Computed values

Task: estimate the r2SCAN+rVV10 result for the reaction Ge-H* + SiCl4 → Ge-Cl* + SiHCl3 on Si0.5Ge0.5(100)-(2×1) with the dangling bond of each dimer atom saturated by one H (supercell area of 1.22 nm²) (remark: one random arrangement of the alloy).
Answer: Ge–Cl separation at the saddle point for the bond that forms 2.54 Å, Si–H separation at the saddle point for the bond that forms 1.55 Å, dTS(Ge–H) of the bond cleaved in the reaction 2.00 Å, dTS(Si–Cl) of the bond cleaved in the reaction 2.22 Å, lower bound on the saddle-point imaginary frequency 127 1/cm and zero-point energy of the transition state less that of the separated reactants 0.02 eV